Calculated properties

lanthanum ditelluride (space group P4/nmm, #129); r²SCAN+rVV10; ratio of absorption cross-section to particle volume for a small sphere suspended in water at wavelengths of 400 to 700 nm 11 μm²/μm³; ratio of absorption cross-section to particle volume for a small sphere suspended in water at wavelengths of 700 to 1350 nm 14 μm²/μm³
AcNiH₄ (space group P2₁/m, #11); hybrid DFT (HSE06); calculated bandgap energy 1.4 eV
BiAuOTe (space group P4/nmm, #129); r²SCAN shifted to the HSE06 gap + SOC; calculated absorption onset energy minus bandgap 0.20 eV; direct optical absorption onset E_onset at 10 μm⁻¹ 0.93 eV; direct optical absorption coefficient α at λ = 589 nm 39 per μm; theoretical maximum power conversion efficiency of a 0.5 μm thick solar cell from direct absorption 8.6 %
Ba₄CeTh₃As₈ (space group R3̄m, #166); r²SCAN+rVV10; mean atomic volume 31 Å³/atom